Calculations on the O-site Cl dopant in a-InGaZnO4 (first shell of the O site before the defect is introduced: Ga at 1.86 Å, Zn at 1.97 Å, In at 2.21 Å) with HISS (remark: a learned potential made the glass; not checked against measurements; one site in one model; includes a lasting rearrangement of the glass) yield a reaction energy of filling the O vacancy (negative if favourable) (from ½Cl2, charge 0 when empty and +1 when filled, Fermi level at the conduction band minimum) of -2.04 eV and a reaction energy of filling the O vacancy (negative if favourable) (from ½Cl2, charge +2 when empty and +1 when filled, Fermi level at the conduction band minimum) of -2.80 eV.